Within PBEsol, Mg6 cluster on Rh(111) (most stable isomer not lying flat on the surface) is found to have a closest Mg···Mg contact within the cluster of 2.97 Å, a shortest distance to a surface Rh atom of 2.55 Å, a net Bader charge of the cluster of 4.96 e, a μ_spin(cluster), Hirshfeld of 0.0 μ_B and an adhesion energy of the cluster to the support, without cluster relaxation energy (positive = attractive) of 12.02 eV.
Within r2SCAN on HSE06 geometries, zinc substituting for gallium complexed with arsenic substituting for nitrogen in wurtzite GaN (charge 0, spin 1/2, about Cs symmetry, nucleus: Ga with 4 N at 1.93 to 1.97 Å, 3.24 Å from the atom with the most spin) (remark: the isotropic part lacks core polarization; in a test radical the isotropic part was over 25% off the all-electron value) is found to have a Fermi contact term for ⁶⁹Ga of -11.8 MHz and a dipolar hyperfine coupling T(⁶⁹Ga) (A∥ = A_iso + 2T) of 0.57 MHz.
Within r2SCAN+rVV10, the band of the twist of NH2 bonded to Al and Hf (mixed with the bend of NH bonded to three Al; one mode per cell) at the reacting site after the step N-H* + N-Hf(NH2)3* → (N)2Hf(NH2)2* + NH3 (earlier: HfCl4 binds at N-H and loses Cl as HCl, then NH3 replaces the grafted group's Cl with NH2, releasing HCl (three times)) on NH2/H-terminated AlN(10-10) (one NH2 on each surface Al, one H on each surface N) (0.9 nm² surface cell) (remark: not checked against measurements; the product may have lower forms) is found to have an IR intensity per cell with the field normal to the surface of 0.1 km/mol.
the reaction Pt(acac)2(g) + 3 HCHO(g) → Pt(s) + 3 C2H4(g) + 7 CO(g) + 4 H2(g) (acac: acetylacetonate) was studied in rev-vdW-DF2 (remark: this method missed its lab check, putting depositions too far uphill), where its reaction energy from total electronic energies equals 7.06 eV, its ΔG at 200 °C with each gas at 1 bar equals -1.17 eV, its ΔG at 300 °C with each gas at 1 bar equals -2.63 eV and its ΔG at 400 °C with each gas at 1 bar equals -4.08 eV.
interstitial H in amorphous Sn-Zn oxide (Sn:Zn = 1:2) (154-atom sample no. 5) was studied in r2SCAN (remark: a learned potential made the glass; not checked against measurements), where its site-averaged energy over all O sites above the lowest-energy form found, q = +1 equals 0.72 eV and its standard deviation of the energy over all O sites, charge +1 equals 0.35 eV.
Within PBEsol on rescaled r2SCAN geometries, P bound to the Si vacancy in NiSi in Pnma (remark: not checked against measurements; the lowest interstitial has a host atom off its site, which may take a high barrier to reach; in the undisturbed crystal it would dissolve less, bind to vacancies much more strongly and perhaps move faster) is found to have a log10 of the vacancy concentration per host atom required to trap 50% of the P at 100 °C of -61.1, a log10 of the vacancy concentration per host atom required to trap 50% of the P at 400 °C of -33.8 and a log10 of the vacancy concentration per host atom required to trap 50% of the P at 800 °C of -21.2.
LiNbO3 in R3c (LiNbO3-type, uniaxial compression along [0001], other stress components relaxed) was studied in r2SCAN (remark: past the first instability in r2SCAN), where its bond distance r_Nb–O (bond stretched most by the load, compressive strain 16%) equals 2.069 Å.
Within r2SCAN ΔSCF, an interstitial lithium atom complexed with lithium substituting for gallium in beta-Ga2O3 in C2/m (charge -1, on the Ga site with 6 O at 1.94 to 2.08 Å, atom: Li with 4 O at 1.80 to 1.99 Å, 1 Li at 2.16 Å and 1 Ga at 2.33 Å, part of the defect) (remark: such values missed their lab check, which had only other elements) is found to have a Li 1s core-level shift with respect to Li_Ga in the -2 charge state of 0.56 eV, an initial-state Li 1s binding-energy shift with respect to the Li_Ga defect with charge -2 of 0.98 eV and a final-state contribution to the Li 1s core-level shift relative to Li on the Ga site in charge state -2 of -0.42 eV.
the aqueous cleavage of the Si-N bond of Si(OH)3-NH2 (a cluster model of silicon nitride) by OH⁻ (2 further explicit waters, etchant at 1 mol/L, associative path) was studied in LC-ωPBE-D3(BJ)/SMD//B3LYP-D4 (remark: this method missed its lab check), where its Gibbs energy change ΔG for forming the prereaction complex from the separated reactants at 25 °C equals -0.3 kJ/mol, its ΔG‡(TS1) vs. separated reactants (Si–O formation, 25 °C) equals 45.6 kJ/mol, its Gibbs free energy of the first intermediate (adduct) relative to the separated reactants at 25 °C equals 12.7 kJ/mol, its ΔG‡(TS2, H transfer) measured from the separated reactants at 25 °C equals 24.5 kJ/mol, its relative free energy at 25 °C of the adduct formed as the second intermediate, with the sum of the isolated reactants set to zero equals 1.2 kJ/mol and its G(TS3, H transfer) − G(isolated reactants) at 25 °C equals 5.1 kJ/mol.
a shorted capacitor of wurtzite Al0.86B0.14N (0001) between N-ended WN(0001) electrodes (8 cation planes thick, ordered alloy with zigzag chains of the rarer cation, NiAs-type WN strained to fit the film, abrupt single-domain model, planes counted from the interface that the polarization points away from) was studied in r2SCAN+rVV10 (remark: not checked against measurements; the electrode is strained by up to 5.5%; an electrode reconstructed), where its average Bader charge of the cations in cation plane 1 equals 2.38 e, its average Bader charge of the cations in cation plane 2 equals 2.37 e, its average Bader charge of the cations in cation plane 3 equals 2.36 e, its average Bader charge of the cations in cation plane 4 equals 2.36 e, its average Bader charge of the cations in cation plane 5 equals 2.36 e and its average Bader charge of the cations in cation plane 6 equals 2.36 e.
Tin substituting for cadmium in Mg3CdTe4 in P-43m (alloy with ordered site occupancies) was studied in G₀W₀@r2SCAN + r2SCAN+rVV10 relaxation energies (remark: spin-orbit coupling matters here, and is left out; the host's gap may be too narrow; not converged with the cell's size; not checked against measurements), where its ε(2+/+) − Ev equals 1.06 eV and its ε(+/0) − Ev equals 1.48 eV.
Within ωB97M-V/SMD//B3LYP-D4, the aqueous cleavage of the Ti-N bond of Ti(NH2)3-NHTi(NH2)3 (a cluster model of a nitrogen-rich nitride of Ti) by HO2⁻ (keeping its O-O bond) (with 3 extra explicit water molecules and 1 M etchant, route where the new group first attaches to the metal) (remark: this method missed its lab check; includes the metal's uptake of water; the metal may hold too few waters; forms with a further bridge, which can be much lower, were left out) is found to have a Gibbs energy of the fourth intermediate relative to the separated reactants, with the bond whole and a new group other than water on the metal, 25 °C of -413.2 kJ/mol, a ΔG‡ of TS4 (Ti–N bond scission) measured from the separated reactants at 25 °C of -367.3 kJ/mol and a G_rel of the product complex (25 °C, reference: infinitely separated reactants) of -396.3 kJ/mol.
Within r2SCAN-D4//ωB97X-D3(BJ), the gas-phase ligand exchange Rh(acac)(cod) + SiH(CH3)3 → RhH(cod) + Si(CH3)3(OC(CH3)(CHC(CH3)(O))) (acac: acetylacetonate, cod: 1,5-cyclooctadiene) (remark: not checked against measurements; the saddle lies below the separated products) is found to have a singlet TS enthalpy relative to isolated reactants (T = 298 K) of 89.7 kJ/mol.
Within r2SCAN+rVV10//rev-vdW-DF2, SiH3CH3* → SiH2CH3* + H* over Si-terminated Mo3Si(110) in the presence of 3.7 N(CH3)2 per nm² (supercell area of 1.35 nm²) (remark: the same calculation in rev-vdW-DF2 missed its lab check on clean surfaces' barriers; the layer rearranges into a higher form than its reference, and a lower one may exist; the search may have missed a lower arrangement of the layer) is found to have an energy barrier for the surface reaction from the adsorbed initial state of 0.51 eV, an Ea of the reverse step, with the products adsorbed apart as the reference of 0.55 eV, a transition-state energy referenced to the vapor-phase reactant of -0.74 eV and a TS energy shift, covered minus clean surface, gas-referenced of 0.54 eV.
gaseous SnH2Ph (name: dihydrido(phenyl)tin) was studied in binary-encounter-Bethe (BEB) theory on G0W0 levels//ωB97X-D3(BJ) (remark: this method missed its lab check), where its peak electron-impact TICS equals 19.4 Å².
A Cl atom (bonded to Hf; one of 2 alike) of intact adsorbed HfCl4 on hydroxylated monoclinic HfO2 (001) facet with 7.6 μ-OH groups per nm² (adsorption density 0.95 nm⁻²) was studied in r2SCAN on r2SCAN+rVV10 geometries (remark: partly dissociated, with a bond stretched by over 18%), where its ground-state partial charge on Cl from Bader analysis equals -0.61 e, its QTAIM charge of Cl in the presence of the core hole, including the hole's charge equals 0.09 e, its number of electrons gained by the adsorbate on core-hole formation from Bader analysis, which overestimates the charge transfer equals 0.22 and its initial-state Cl 2p3/2 CLS range over like atoms (max − min) equals 0.19 eV.
A Zn atom (bonded to 4 O; 3.76 Å from the defect) at interstitial H (charge -1; as a hydroxyl; nearest metals Zn at 2.3 Å, Zn at 2.5 Å, Zn at 2.5 Å, Zn at 2.6 Å and Ga at 2.9 Å) in amorphous InGaZnO_x (In/Ga/Zn molar ratio 1/1/4) was studied in HSE06 on r2SCAN geometries (remark: such values missed their lab check; a learned potential made the glass; it may ionize in a larger cell; metals trap two of the electrons, and in HSE06 such forms are almost never as stable as charge +1; includes a lasting rearrangement of the glass), where its electric quadrupole interaction constant C_Q(⁶⁷Zn) equals -21.5 MHz.
Within ωB97M-V/C-PCM//B3LYP-D4, Si–O bond cleavage in Si(OH)2F-OSiH3 (a cluster model of SiO2) by H3PO4 in aqueous solution (with 6 extra explicit water molecules and 1 M etchant, via an associative route) (remark: this method missed its lab check) is found to have a G_rel of the product complex (25 °C, reference: infinitely separated reactants) of 47.6 kJ/mol.
Within HSE06, a Ga vacancy with added 2 H near the interface of Si3N4 on the polar faces of Al0.25Ga0.75N (site in Al0.25Ga0.75N, distance to interface 1 = 3.2 Å, Al0.25Ga0.75N(0001) metal face next to Si3N4) (remark: one site in one model; a broken-symmetry spin state; not checked against measurements) is found to have a −ΔE for the capture of 2 free H atoms, with q = +1 before and after capture of 9.23 eV.
Within HSE06 ΔSCF on r2SCAN+rVV10 geometries, a surface Zn atom (bonded to 4 O, and to O of the adsorbate; 1.1 Å below the adsorbate-free surface's top heavy atom) beside the adsorbed product of the step OH* + H2O2 → OOH* + H2O on hydroxylated wurtzite ZnO(0001), with 5.6 bridging OH per nm² (coverage 0.92 per nm²) (remark: the slab has an unscreened polarization field; the slab's own field lowers the top's lines by roughly 0.2 eV against the substrate's; the product may have lower forms) is found to have a ΔBE(Zn 2p3/2) vs. the substrate peak of 0.36 eV.
Within PBEsol on r2SCAN+rVV10 geometries, a free-standing (100) film of 6 cation layers cut from polar orthorhombic (Pca21) Hf0.5Zr0.5O2 (polar axis c, Hf and Zr in alternate planes, 1×2 cell, bare, doped with 1 Be for Hf and 1 O vacancy per 51 Å² cell, dopants in the outermost cation layer at the face with the lower vacuum level before doping) (remark: the same calculation in r2SCAN+rVV10 missed its lab check; the doped film is only metastable with the dopants in the middle; includes a rearrangement of a face with the dopants in the middle) is found to have a Be segregation energy relative to the film center, negative when favorable of -2.767 eV per Be.
Sn on Si's site next to a vacancy of Si in α-quartz SiO2 in P3221 (net spin 1 μB at charge -1 and 0 μB at charge -2, in a metastable form at charge -2) was studied in HSE06 (remark: the same atoms are lower as another defect; it has rearranged away from the named sites; such values missed their lab check), where its reorganisation energy λ for q = -1, starting at the q = -2 equilibrium geometry equals 1.57 eV and its reorganisation energy λ for q = -2, starting at the q = -1 equilibrium geometry equals 1.94 eV.
Pd randomly substituted for Ir in Ir in Fm-3m (c = 12.0/100 per lattice site) was studied in r2SCAN on PBEsol geometries, where its approximate relative contribution of iridium to the PDOS at EF equals 89 % and its approximate relative contribution of palladium to the PDOS at EF equals 11 %.
Within PBEsol, the band of the umbrella of CH3 bonded to C (mixed with the wag of CH2 bonded to C and N; 7 modes per cell) at the reacting site after the step Si-H* + Hf(NEt2)4 → Si-Hf(NEt2)3* + HNEt2 on Si(100)-(2×1):H with one H bonded to each Si of every dimer (1.2 nm² surface cell) (remark: the product may have lower forms) is found to have an intensity-weighted band centre (harmonic) of 1323 1/cm.
Si on Al's site next to Si on Al's site in α-Al2O3 in R-3c (charge +1, spin 1/2, about C1 symmetry, nucleus: O with 3 Al at 1.80 to 1.91 Å, 2.3 Å from the atom with the most spin) was studied in r2SCAN on HSE06 geometries (remark: this charge is never the stable one), where its ¹⁷O quadrupolar coupling constant CQ equals 2.08 MHz and its atomic spin population (Voronoi partitioning) equals 0.082 electrons.
Within optB86b-vdW, a bilayer of GaSe-type GaInS2 (S-In-Ga-S from the bottom) on GaSe-type GaInS2 (S-Ga-In-S from the bottom) midway between AbbA BaaB and AbbA CbbC stacking (atomic planes listed from the bottom, A/B/C for anions and a/b/c for cations) (remark: not checked against measurements) is found to have an E − E(AbbA BaaB) of 15.19 meV per unit cell and an interlayer distance between facing atomic planes of 3.124 Å.
A C atom (in C4H11O3Si; bonded to 3 H and C; one of 2 alike) of the adsorbed product of the step O-Si(OEt)3* + H2O → O-Si(OH)(OEt)2* + EtOH (earlier: Si(OEt)4 binds at O-H and loses OEt as EtOH) on amorphous InGaZnO4 with 6.9 OH groups/nm² (adsorption density 0.86 nm⁻²) was studied in r2SCAN ΔSCF on r2SCAN+rVV10 geometries (remark: its lab check passed, but had no case like this; one small patch, and a learned potential made the glass; the surface is metastable, as it has a lower form; the product may have lower forms), where its C 1s BE (vs. E_vac of the adsorbate-free surface, one-point calibration to experiment) equals 289.15 eV.
the second saddle point along the reaction coordinate for Si–Ge cleavage by OH⁻ in water (SiGe modeled as a Si(GeH3)(OH)2-GeH3 cluster) (4 further explicit waters, etchant at 1 mol/L, associative path; at this point: Si-Ge breaks) was studied in B3LYP-D4/C-PCM, where its internuclear distance of the scissile Si–Ge bond to the leaving group equals 2.845 Å and its imaginary-mode frequency νi (magnitude) equals 48 1/cm.
Within ωB97M-V//ωB97X-D3(BJ), the gas-phase dissociation Sc(OH)(OiPr)2⁺ → Sc(OH)(OiPr)⁺ + OiPr (remark: not checked against measurements) is found to have a dissociation energy (T = 0 K) of 1.94 eV.
Within ωB97M-V/SMD//B3LYP-D4, the transition state in the aqueous cleavage of the Si-H bond of SiH2(CH3)-H (a cluster model of hydrogen-rich SiC or SiCO) by water (3 further explicit waters, in pure water, direct path with no adduct; at this point: Si-O forms, Si-H breaks and 4 H transfers) is found to have a Si–H(leaving group) Wiberg bond index of 0.58, an IAO partial charge of the central Si of 0.96 e, a leaving-hydrogen IAO charge of -0.34 e and a Wiberg bond order (WBO) of the forming silicon–oxygen bond of 0.44.
Within B3LYP-D4/C-PCM, intermediate 2 for H3O⁺-promoted hydrolysis of the Si–O bond of SiF3–OSiH3, a cluster model of SiO2, in water (2 further explicit waters, etchant at 1 mol/L, associative path; at this point: adduct) is found to have an internuclear distance of the scissile Si–O bond to the leaving group of 1.886 Å.
Within r2SCAN, an interstitial phosphorus atom in CoSi in P2_13 (P pushes one Si aside and takes its lattice position, PH3/H2 atmosphere at 1 bar of each gas, barring compound formation) (remark: not checked against measurements) is found to have a log10 of the phosphorus solubility (atoms per host atom) at 100 °C of -78.4, a log10 of the phosphorus solubility (atoms per host atom) at 400 °C of -43.1 and a log10 of the phosphorus solubility (atoms per host atom) at 800 °C of -26.6.